Simulation summary

When O on N's site next to Zn on Al's site in wurtzite AlN (space group P63mc) (charge +1, spin 1/2, about Cs symmetry, nucleus: N with 4 Al at 1.89 Å, 2.95 Å from the atom with the most spin, mean of 2 alike) is calculated with PBEsol on HSE06 geometries, the isotropic ¹⁴N hfcc is 1.16 MHz, the axial part b of the ¹⁴N hyperfine interaction (A∥ = a_iso + 2b) is 2.29 MHz, the ¹⁴N nuclear quadrupole coupling constant is 0.31 MHz and the net unpaired spin inside the atomic Voronoi polyhedron is 0.044 electrons.